When the reaction Ir(hfac)(CO)2(g) + 5/2 H2(g) + 5 O2(g) → Ir(s) + 7 CO2(g) + 6 HF(g) (hfac: hexafluoroacetylacetonate) is calculated with ωB97M(2) with measured sublimation enthalpies (remark: the same calculation in ωB97M-V missed its lab check), the Δ_rH(298 K) is -24.96 eV.